First-principles data

| Compound | Space group | Functional | Volume [Å³/atom] |
|---|---|---|---|
| CSi7 | P-4m2 | DFT-r2SCAN | 17.4 |
| LaAu2ScO4 (lanthanum gold scandium oxide) | C2/m, #12 | DFT-r2SCAN | 16.6 |